First-principles data

gas-phase ion-pair formation e⁻ + SiMe(OMe)3 → Si(OMe)3⁺ + CH3⁻ + e⁻ by r2SCAN-D4//ωB97X-D3(BJ) (remark: not checked against measurements) → reaction threshold energy from thermochemistry at 0 K 10.15 eV
RhI_ads on rhodium (111) by optB88-vdW//rev-vdW-DF2 (remark: the same calculation in rev-vdW-DF2 missed its lab check) → energy of formation from Rh(s), HI(g) and H₂(g) -0.79 eV